DFT results

Q: What does r2SCAN give for hexagonal intermetallic Ta2RhAl3 (P6_3/mmc)?
A: The ΔE_f is -0.6 eV atom⁻¹.

Q: What does r2SCAN give for MgZn2-type Ag2K?
A: The ΔE_f is 0.0 eV atom⁻¹.